First-principles data

NbMoCuAl3 (P6_3mc); DFT-r2SCAN; density: 6.369 g/cm³; mean distance to the nearest neighbour: 2.583 Å; lattice constant a: 5.075 Å; lattice constant c: 7.793 Å; mean distance from Nb to its 16 nearest neighbours: 2.946 Å; mean distance from Mo to its 16 nearest neighbours: 2.947 Å
Sr3ScRhO6 (R-3c), Ir substitutional on Rh, 1 in every 4 substituted; PBEsol+DMFT; largest lasting moment of a d shell in the paramagnet: 0.006 μB; largest instantaneous moment of a d shell: 1.055 μB
Ba2Pt3Cu (R-3m); SevenNet-0 (machine-learned potential); elastic constant C44: 22.65 GPa; Poisson's ratio (Hill average): 0.365; longitudinal speed of sound in a polycrystal: 3.279 km/s; transverse speed of sound in a polycrystal: 1.511 km/s; elastic Debye temperature: 182.0 K
Zr2Pt2Se7Te (P3m1), Ta substitutional on Zr (site 1 of 2), 1 in every 6 substituted; rev-vdW-DF2; substitution energy: 2.14 eV
ScV2AlO6 (R3), neutral Sc-on-Al antisite defect, 40-atom supercell; DFT-r2SCAN; mean outward shift of the defect site's first shell of neighbours: 0.130 Å; largest shift of a host atom: 0.201 Å
Nb4O5 (P42/nmc), Fe substituting for Nb, 1 in 16; DFT-r2SCAN (remark: doubtful: the cells may be in different spin or electronic states, so their differences needn't come from the stated change); substitution energy: 2.41 eV
MgZn4Se4Te (Cm); DFT-PBEsol; bulk modulus: 58 GPa
Hg6TeSSe4 (Cm); DFT-r2SCAN; density: 7.738 g/cm³; mean distance to the nearest neighbour: 2.649 Å; lattice constant a: 7.608 Å; lattice constant b: 13.16 Å; lattice constant c: 7.196 Å; β of the conventional cell: 90.00 °
Cs2SnBr4I2 (I4/mmm); DFT-PBEsol (remark: without LO-TO splitting); top optical phonon: 198 cm⁻¹
Mg7Pd2Ag (P3m1); DFT-r2SCAN; volume: 20.2 Å³ per atom
Ti3TaC (C2/m), F substitutional on C, 1 in every 6 substituted; DFT-r2SCAN; density of states within about 0.4 eV of the Fermi level: 1.021 states/eV per atom
Na2LiScCl6 (R3), neutral Sc-site vacancy, 40-atom supercell; DFT-HSE06; theoretical widest gap near the Fermi level: 2.681 eV; theoretical gap between filled and empty levels: 2.425 eV; net spin moment of the cell: 3 μB; largest spin moment on one atom: 0.492 μB
Au6AgIn3 (P2_1/m), (100) facet, d_slab = 8.2 Å; DFT-r2SCAN; work function: 4.29 eV
Cd6SSeTe4 (P3m1), neutral Cd vacancy (site 6 of 6), 36-atom cell; DFT-r2SCAN; mean outward shift of the defect site's first shell of neighbours: 0.155 Å; largest shift of a host atom: 0.271 Å
Mn3Co4Ga (I4/mmm), (100) facet, d_slab = 9.9 Å; HSEsol; theoretical band gap: 0.00 eV
PtAg3Zn4 (P4/mmm), (110) facet, d_slab = 8.2 Å; DFT-PBEsol; surface energy: 1.25 J/m²
D022 NbPd3 (I4/mmm), Ge substituting for Pd (site 1 of 2), 16.7% Ge; DFT-r2SCAN; lattice constant a: 3.890 Å; lattice constant c: 8.131 Å; mean distance from the doped site to its 12 nearest neighbours: 2.797 Å; change in volume per atom: 0.731 %
IrPd3Zn4 (P4/mmm); DFT-r2SCAN; lattice constant a: 3.050 Å; lattice constant c: 11.92 Å; density: 11.58 g/cm³; mean distance to the nearest neighbour: 2.607 Å; mean distance from Ir to its 8 nearest neighbours: 2.596 Å
Pt4PdCu7 (P-3m1), Mn substitutional on Cu (site 1 of 4), 14.3% Mn doping; PBEsol+DMFT; largest lasting moment of a d shell in the paramagnet: 3.714 μB; largest instantaneous moment of a d shell: 3.845 μB
V3CrAl2C2 (P3m1); DFT-PBEsol (remark: without LO-TO splitting); top optical phonon: 727 cm⁻¹
Ca5Bi3O12 (P-62m), neutral Ca-site vacancy (9-fold site), relative to the pure elements, supercell of 40 atoms; OFR2 (remark: doubtful: it includes the strain energy of another functional's geometry); defect formation energy: 6.15 eV
TaWGe2Si2 (P4/mmm), (110) surface, 11.6 Å film; HSE12s+SOC (remark: doubtful: it includes the strain energy of another functional's geometry); surface energy: 2.21 J/m²
CoPt2Ni (R-3m), (11-20) facet, d_slab = 5.3 Å; vdW-DF-cx; work function: 4.90 eV
Ga4Al2N3P3 (R3), neutral N-on-P antisite defect (site 3 of 3), 24-atom supercell; WC; theoretical gap between filled and empty levels: 0.000 eV